Calculated properties

r²SCAN+rVV10 predicts that MgNb2O4 (Pmma) has a calculated Kane energy at the minimum direct band gap of 1.30 eV.
r²SCAN+U gives FeO (Ama2, no. 40) (gap: HSE06, wavelength: 633, thickness: 200) a calculated Kane energy at the minimum direct band gap of 0.00 eV.
r2SCAN gives Chevrel-phase ThMo6S8 (gap: G0W0, wavelength: 589, thickness: 100) a calculated Kane energy at the minimum direct band gap of 0.35 eV.
r²SCAN+D4 predicts that GaGeSe (R-3m) has a calculated Kane energy at the minimum direct band gap of 2.86 eV.